Simulation summary

polar-oriented Al0.25Ga0.75N with Si3N4 overlayers, Ga atom (bonded to 4 N at 1.94 to 1.96 Å; 4.3 Å from the defect's centre; 5.9 Å into the Al0.25Ga0.75N from the interface at the metal face (0001) of Al0.25Ga0.75N) at interstitial H (charge +1; 3.9 Å into the Al0.25Ga0.75N from the interface at the metal face (0001) of Al0.25Ga0.75N) in a stack by r2SCAN ΔSCF on HSE06 geometries (remark: atoms' shifts narrowly missed their lab check; one small model of the interface) -> ΔE_B(Ga 2p) relative to the same atom in the defect-free system 0.27 eV